With r²SCAN, we obtain for a Zn atom (bonded to 5 O; to 4 O without the defect; 3.95 Å from the defect) at an O vacancy holding one H (charge -1; as H on metal; the missing O was bonded to 3 In and 1 Ga; nearest metals Ga at 2.0 Å, In at 2.2 Å, In at 2.3 Å, In at 2.7 Å and In at 3.0 Å) in low-density amorphous InGaZnO<sub>4</sub> (5.53 g/cm³) (remark: not checked against measurements; a learned potential made the glass; metals trap two of the electrons, and in HSE06 such forms are almost never as stable as charge +1; without the cell's charged background, about 0.2 eV higher per unit of positive charge; with the core hole its sign may differ) an initial-state chemical shift of the Zn 1s binding energy from its mean in the defect-free film of -0.35 eV and an initial-state ΔBE(Zn 1s) vs. the same atom without the defect of -0.19 eV.